Simulation summary

GaIn₃P₂As₂ (Amm2), at 0.5 GPa | PBEsol (remark: doubtful: the gap is so narrow that the bands may be crossed or inverted) | computed smallest direct gap 0.105 eV